First-principles data

When a shorted capacitor of wurtzite AlN (0001) between CoSi2(110) electrodes (8 cation planes thick, fluorite-type CoSi2 strained to fit the film, abrupt single-domain model, at the interface that the polarization points toward) is calculated with r2SCAN+rVV10 (remark: not checked against measurements), the distance from the film's outermost cations to the electrode's first plane is 2.39 Å, the buckling of the electrode's first plane is 0.20 Å, the Bader charge of the nearer half of the electrode is -5.86 e/nm², the mean Bader charge of the film's outermost N is -2.40 e and the greatest height of the film's N beyond its outermost cations is -0.58 Å. We ran PBEsol ΔSCF on HSE06 geometries on a Zr atom (bonded to 6 O at 2.04 to 2.25 Å; 2.3 Å from the defect's centre; 1.0 Å into the orthorhombic Hf0.5Zr0.5O2 from the interface) at an O vacancy (charge -1; spin moment 1 μB; 0.3 Å into the orthorhombic Hf0.5Zr0.5O2 from the interface) in a stack of orthorhombic Hf0.5Zr0.5O2(100) on amorphous SiO2 (remark: atoms' shifts narrowly missed their lab check; one small model of the interface; the alloy is an ordered stand-in; includes a move of the unpaired electrons, which photoemission may not show) and found that its final-state (screening) part of the Zr 3d shift (relative to the same atom without the defect) is -0.80 eV. We ran HSE06-D3(BJ)//r2SCAN+rVV10 on the reaction Mn(hfac)* + Cl* + Hhfac(g) → Mn(hfac)2* + HCl(g) at a top Mn atom (originally bonded to 5 Cl) on MnCl₂(101̄4) surface (surface area of 1.58 nm² per cell) (remark: not checked against measurements) and found that its reaction energy of the ligand's uptake is 0.17 eV. We ran r2SCAN+rVV10 on a free-standing (111) film of 2 cation layers cut from polar orthorhombic (Pca21) HfO2 (polar axis c, with 4 H2O taken up on each face and 1 × (H⁺ taken off on the positive face and H⁺ added on the negative face) per 45 Å² cell) (remark: not checked against measurements) and found that its mean bond length of O bound to 3 cations (at the polarization's positive face) is 2.12 Å, its mean Bader charge of O bound to 3 cations (at the polarization's positive face) is -1.31 e, its mean bond length of O bound to 4 cations (at the polarization's positive face) is 2.16 Å, its mean Bader charge of O bound to 4 cations (at the polarization's positive face) is -1.33 e, its mean bond length of OH bound to 1 cation (at the polarization's positive face) is 2.10 Å and its mean Bader charge of OH bound to 1 cation (at the polarization's positive face) is -0.68 e. We ran r2SCAN+rVV10 on MoCl₅/MgO(100), clean surface (coverage 0.71 × 10¹⁴ cm⁻², molecular state) (remark: a bond of the surface opens) and found that its shortest bond from adsorbate Cl to surface Mg is 2.56 Å, its shortest bond from adsorbate Mo to surface O is 1.86 Å and its largest change in Mo-Cl bond length on adsorption is 0.165 Å. We ran PBEsol + dilute-defect thermodynamics on Rh2Si (Pnma) (0.2 at.% excess Si) (remark: the same calculation in r2SCAN missed its lab check on diffusion in compounds; a lower path may exist) and found that its effective activation energy at 300 °C of diffusion by the Si vacancy, formation plus migration (along c) is 6.67 eV, its effective activation energy at 300 °C of diffusion by the Rh antisite-vacancy pair, formation plus migration (along c) is 10.53 eV and its effective activation energy at 300 °C of diffusion by the divacancy, formation plus migration (along c) is 5.29 eV. When a slab model of the orthorhombic Pca21 ZrO₂ (010) surface (free-standing, 6 cation layers) (polar axis [001], replacements of 3 O by 2 N, 1 per side per 27 Å² cell) is calculated with r2SCAN on r2SCAN+rVV10 geometries (remark: not checked against measurements), the surface energy (mean of both faces, relative to the crystal and free NH3 and H2O at 0 K) is 4.8 J/m2, the energy relative to the bulk monoclinic (P21/c) phase and free NH3 and H2O at 0 K is 1394.2 meV per cation, the energy of the crystal that it was cut from relative to the bulk monoclinic (P21/c) phase is 50.0 meV per cation, the energy change from the bare film (per 3 O replaced by 2 N, taking up NH3 and giving off H2O, negative if favorable) is 4.949 eV and the magnitude of the difference between its faces' vacuum levels is 0.00 eV. When a Si dangling bond (backed by three O) near the interface of nitrided SiO2 on Si0.75Ge0.25(110) strained to Si (6.1 Å into the amorphous SiO2 from interface 1, total charge 0, reaction: Si• + H2 → Si-H + H) is calculated with r2SCAN + harmonic transition-state theory (remark: one path at one site in one model; only H's modes are counted; no tunnelling; the same calculation in HSE06 missed its lab check), the kinetic isotope effect on the forward rate, hydrogen over deuterium (at 125 °C) is 5.1, the kinetic isotope effect on the forward rate, hydrogen over deuterium (at 400 °C) is 3.0, the kinetic isotope effect on the reverse rate, hydrogen over deuterium (at 125 °C) is 2.2 and the kinetic isotope effect on the reverse rate, hydrogen over deuterium (at 400 °C) is 1.8.